First-principles data

[DFT-r2SCAN] Zr2Ru3Sb2 in R3m (remark: signs depend on the cell's orientation): second-harmonic generation coefficient d22 = 120 pm/V, second-harmonic generation coefficient d33 = 80.0 pm/V, second-harmonic generation coefficient d31 = 9.63 pm/V